Computed values

1. hydroxylated α-cristobalite SiO2(101) (single silanols, 4.9 OH/nm²), reaction Ge-O-H* + AlMe3 → Ge-O-AlMe2* + CH4 (next cycle's ligand exchange; following O-H* + GeCl4 → O-GeCl3* + HCl and then O-GeCl3* + H2O → O-GeCl2(OH)* + HCl and then O-GeCl2(OH)* + H2O → O-GeCl(OH)2* + HCl and then O-GeCl(OH)2* + H2O → O-Ge(OH)3* + HCl; the grafted Ge is bonded to one O of the surface), slab area 1.63 nm² per cell: r²SCAN+rVV10 length of the new Al-O bond in the product 1.71 Å